Computed values

| Formula | System | Functional | new Pt–N bond length in the first product [Å] | Mayer bond order of the new Pt-N bond in the first product | Hirshfeld charge of Pt in the first product [e] | r(H–O) for the bond formed in the second product [Å] | Mayer bond order of the new H-O bond in the second product |
|---|---|---|---|---|---|---|---|
| gas-phase protolysis Pt(acac)2 + (CH3)2NNH2 → Pt(CH3N(CH3)NH)(acac) + Hacac | Hacac: acetylacetone (enol), acac: acetylacetonate | ωB97X-D3(BJ) | 2.00 | 1.51 | 0.24 | 1.01 | 0.86 |